First-principles data

Formula; Space group; Functional; Remark; Formation energy referenced to the Cmmm phases of RuMo₃Si₈ and RuIr₃Si₈ [meV/atom]
RuMoIr₂Si₈; P2/m, no. 10; DFT (PBE); doubtful: it includes the strain energy of another functional's geometry; 89.51